{"compound": "gallium nitride", "system": "Fe–Mg complex (Fe(Ga)–Mg(Ga))", "method": "r2SCAN meta-GGA", "binding energy (positive if they attract) (Fe_Ga(0) + Mg_Ga(-1) → Fe_Ga–Mg_Ga(-1)) [eV]": 0.04}
{"compound": "CdZn4Se5", "space_group": "I-4m2", "system": "vacancy-mediated Zn self-diffusion, ion charge: 2, path: the easiest", "method": "HSE06 on a learned potential's paths", "migration barrier [eV]": 1.19}
{"compound": "sapphire (alumina)", "system": "Cl–Zn complex (Cl(O)–Zn(Al))", "method": "HSE06 hybrid DFT", "remark": "the host may rearrange around Cl_O(-1)", "binding energy (positive if they attract) (Fermi level at the conduction band's bottom) [eV]": 0.38}
{"compound": "Ge2SiO6", "space_group": "C2/c", "system": "(110) surface, ending in O over Ge, from the bulk band edges", "method": "r2SCAN meta-GGA", "ionization potential [eV]": 8.22}